Computed values

* SnFeGe (Ima2), no spin: DFT (r2SCAN) (remark: doubtful: it includes the strain energy of another functional's geometry) energy relative to the ferromagnetically initialized state 506.1 meV per Fe atom
* hexagonal LuFe₆Ge₃Si₃ (P6̄m2), no spin: DFT-PBE (remark: doubtful: it includes the strain energy of another functional's geometry) energy relative to the ferromagnetically initialized state 142.7 meV per Fe atom
* rhombohedral TlFeO₃ (R3̄c), no spin: LAK (remark: doubtful: it includes the strain energy of another functional's geometry) energy relative to the ferromagnetically initialized state 1417 meV per Fe atom
* hexagonal FeGe, no spin: DFT (r2SCAN) (remark: doubtful: it includes the strain energy of another functional's geometry) energy relative to the ferromagnetically initialized state 527.9 meV per Fe atom
* cubic BaFeO₃, no spin: DFT-PBEsol energy relative to the ferromagnetically initialized state 950.0 meV per Fe atom
* hexagonal Fe₆GaSb (P6̄m2), spins alternating (0001) planes: DFT (r2SCAN) (remark: doubtful: it includes the strain energy of another functional's geometry) energy relative to the ferromagnetically initialized state 240.8 meV per Fe atom
* L12 Fe₃Ga, no spin: vdW-DF2 (remark: doubtful: it includes the strain energy of another functional's geometry) energy relative to the ferromagnetically initialized state 666.7 meV per Fe atom
* FeB2N3 (R32), spins alternating (10-10) planes: DFT (r2SCAN) (remark: doubtful: it includes the strain energy of another functional's geometry) energy relative to the ferromagnetically initialized state -246.1 meV per Fe atom
* GeFe2O4 (Fd-3m), no spin: PBE+U (remark: doubtful: it includes the strain energy of another functional's geometry) energy relative to the ferromagnetically initialized state 2174 meV per Fe atom
* monoclinic Na₄FeO₃ (Cc), no spin: DFT (r2SCAN) energy relative to the ferromagnetically initialized state 2403 meV per Fe atom
* Na2FeCdAs2 (P-4m2), spins alternating (001) planes: DFT-PBE (remark: doubtful: it includes the strain energy of another functional's geometry) energy relative to the ferromagnetically initialized state -24.89 meV per Fe atom
* L10 FePd (P4/mmm), no spin: DFT (r2SCAN) (remark: doubtful: it includes the strain energy of another functional's geometry) energy relative to the ferromagnetically initialized state 1675 meV per Fe atom